Simulation summary

crystal  symmetry  system  method  remark  result
intermetallic MgLaY  I4mm, #107  -  r2SCAN+rVV10  -  mean Fermi speed 2.062 10⁵ m/s
CN3Ti4  Pmmm, #47  -  PET-OMat-S (machine-learned potential)  -  wavenumber of the lowest-lying optical phonon at the Brillouin zone centre (negative if imaginary) 160.1 1/cm
intermetallic RhCu2Al3  P-3m1, #164  -  r²SCAN  -  ρλ along the c-axis 16.73 10⁻¹⁶ Ω m²
Al3AsGaN3  P3m1, #156  (0001) in-plane biaxial strain of -1.6%  PET-OMAD-S (machine-learned potential)  -  volume per atom 12.9 Å³/atom
As2SiZn  R3m, #160  -  optB88-vdW  -  average DOS within approximately ±0.2 eV of the Fermi level 0.159 states/eV per atom; mean Fermi speed 4.049 10⁵ m/s
half-Heusler IrSbTi  F-43m, #216  uniaxial strain ∥ [110]: -2.4%  r²SCAN  -  density 10.47 g cm⁻³; average nearest-neighbor distance 2.632 angstrom; shortest Ti nearest-neighbour distance 2.626 angstrom; first-shell Ti bond distance (max.) 2.677 angstrom; average lateral strain 0.794 %
Ge3PbSi3Sn  Pm, #6  -  GFN1-xTB (tight binding)  -  volume per atom 26.3 Å³/atom
yttrium nickel aluminum germanide (Y3NiAl3Ge2)  P-62m, #189  -  AM05  -  average DOS within approximately ±0.2 eV of the Fermi level 0.491 states/eV per atom
ordered Ge0.5SiSn0.5C  I-4m2, #119  -  OFR2  -  formation energy from the elements 0.40 eV per atom
ReRh2  Cmcm  -  WC  -  average DOS within approximately ±0.2 eV of the Fermi level 0.640 states/eV per atom
magnesium platinum zinc germanide (Mg4PtZnGe2)  P-6m2, #187  -  optB86b-vdW  doubtful: it includes the strain energy of another functional's geometry  formation energy from the elements -0.25 eV per atom
L11 CuNi  -  -  r2SCAN+rVV10  doubtful  net magnetic moment μ 0.20 Bohr magnetons per atom
intermetallic ScNb4Cu  P4/mmm, #123  -  rVV10  -  formation energy from the elements 0.13 eV per atom
NbSSe  Pm, #6  -  r2SCAN+D3(BJ)-ATM  -  volume per atom 21.2 Å³/atom
Ta2NbRh9  P-3m1  -  PBEsol  without LO-TO splitting  highest phonon wavenumber at q = 0 (without LO–TO splitting) 260 1/cm
intermetallic ZnTi5  P-6m2, #187  in the MgTi5 lattice  r2SCAN+SOC  -  average DOS within approximately ±0.2 eV of the Fermi level 0.882 states/eV per atom